{"formula": "OH-terminated SiO2(101) (α-cristobalite, single silanols, 4.9 OH nm⁻²)", "case": "etch step (*O)SnF3 + HF(g) → *OH + SnF4(g) (HF breaking the last Sn-O back bond; once the site has reacted with 2 HF; Sn in place of the reacting Si atom; the site also has a dative bond to *OH), simulation box with 1.63 nm² in-plane area", "xc": "transition-state theory on rev-vdW-DF2//r2SCAN+rVV10", "remark": "r2SCAN+rVV10 missed its lab check on barriers; the products lie above the transition state", "log10 of the forward rate per vacant site (s⁻¹) from the gas at a reactant partial pressure of 1 Torr and 25 °C": -2.0, "log10 of the forward rate per vacant site (s⁻¹) from the gas at a reactant partial pressure of 1 Torr and 250 °C": -0.2, "log10 of the forward rate per vacant site (s⁻¹) from the gas at a reactant partial pressure of 1 Torr and 600 °C": 0.9, "log10 of the rate constant in s⁻¹ for passage from the adsorbed state through the TS at 25 °C": -1.5, "log10 of the rate constant in s⁻¹ for passage from the adsorbed state through the TS at 250 °C": 4.5, "log10 of the rate constant in s⁻¹ for passage from the adsorbed state through the TS at 600 °C": 7.7}
{"formula": "(2×1)-reconstructed Ge(100) surface with one OH/H pair on every dimer and all OH on the same side of the row", "case": "etch step (*Ge)2(*GeH)Ge(OH) + HCl(g) → (*Ge)(*GeH)GeCl(OH) + *GeH (HCl breaking the Ge-Ge back bond), at the Ge initially bonded to O at 1.80 Å and to Ge at 2.44, 2.45 and 2.52 Å, breaking its 2.45 Å bond, 1.28 nm² cell", "xc": "transition-state theory on RPBE//r2SCAN+rVV10", "remark": "r2SCAN+rVV10 missed its lab check on barriers; a higher saddle may lie on the way; a lower path may exist; the saddle covers only a later part of the step", "log10 of the forward rate per vacant site (s⁻¹) from the gas at a reactant partial pressure of 1 Torr and 25 °C": -30.4, "log10 of the forward rate per vacant site (s⁻¹) from the gas at a reactant partial pressure of 1 Torr and 250 °C": -16.1, "log10 of the forward rate per vacant site (s⁻¹) from the gas at a reactant partial pressure of 1 Torr and 600 °C": -8.3}
{"formula": "β-Si3N4(0001) at surface densities of 6.0 Cl nm⁻² and 6.0 NH nm⁻²", "case": "etch step (*N)2(*NH)SiCl + H2O(g) → (*N)(*NH)SiCl(OH) + *NH (H2O breaking the Si-N back bond (to *N)), simulation box with 1.50 nm² in-plane area", "xc": "transition-state theory on r2SCAN+rVV10", "remark": "this method missed its lab check on barriers", "log10 of the forward rate per vacant site (s⁻¹) from the gas at a reactant partial pressure of 1 Torr and 25 °C": -33.4, "log10 of the forward rate per vacant site (s⁻¹) from the gas at a reactant partial pressure of 1 Torr and 250 °C": -18.3, "log10 of the forward rate per vacant site (s⁻¹) from the gas at a reactant partial pressure of 1 Torr and 600 °C": -10.2, "log10 of the rate constant in s⁻¹ for passage from the adsorbed state through the TS at 25 °C": -27.8, "log10 of the rate constant in s⁻¹ for passage from the adsorbed state through the TS at 250 °C": -12.0}
{"formula": "silicon (001)-2x1 passivated with chlorine except at the sites involved", "case": "reaction B(CH3)3(g) → B(CH3)2* + CH3* (dissociative adsorption) at the two atoms of one dimer (bare Si and bare Si), simulation box cross-sectional area: 2.36 nm2", "xc": "transition-state theory on rev-vdW-DF2//r2SCAN+rVV10", "remark": "r2SCAN+rVV10 missed its lab check on barriers", "log10 of the gas-surface reaction rate per available site (s⁻¹) at a reactant partial pressure of 1 Torr and 400 °C": 2.7, "log10 of the gas-surface reaction rate per available site (s⁻¹) at a reactant partial pressure of 1 Torr and 600 °C": 2.4, "log10 of the gas-surface reaction rate per available site (s⁻¹) at a reactant partial pressure of 1 Torr and 800 °C": 2.2, "log10 of the gas-surface reaction rate per available site (s⁻¹) at a reactant partial pressure of 1 Torr and 1000 °C": 2.1, "lg(k/s⁻¹) for passage over the barrier from the adsorbed state at 400 °C": 10.0, "lg(k/s⁻¹) for passage over the barrier from the adsorbed state at 600 °C": 10.2}